DFT results

Task: estimate the PBE result for Te substituting for Sb in Ga2Al2As3Sb (Pmm2) (1 in 4) (remark: doubtful: it includes the strain energy of another functional's geometry).
Answer: substitution energy 0.20 eV

Task: estimate the r2SCAN result for a slab model of the (100) surface of Co5Fe2 (thickness ≈ 8 Å, indexed as {310} in the underlying cubic cell, Ru substituted for the outermost Fe).
Answer: density of states within about 0.2 eV of the Fermi level 0.785 states/eV per atom, spin polarisation near the Fermi level -66.67 % and largest spin moment on one atom 2.960 μB

Q: What does HSE06@PBE give for a 2D slab of 1T-HfSe2 (P-3m1) (2-layer)?
A: The ionization energy is 5.89 eV.

Q: What does HSEsol give for a Si substitutional on P (Si(P)) (site 1 of 2) in AgMnO4P (P-1) (sublattice concentration 1/4)?
A: The calculated widest gap near the Fermi level is 2.062 eV, the calculated gap between filled and empty levels is 0.140 eV, the net spin moment of the cell is 19 μB and the largest spin moment on one atom is 4.535 μB.